First-principles data

GeIn₄Pb₃Te₄ in Cm was studied in PET-OMAD-S (machine-learned potential) (remark: doubtful: it includes the strain energy of another functional's geometry), where its formation energy referenced to the R3̄m phases of InGeTe and InPbTe equals 3.567 meV atom⁻¹.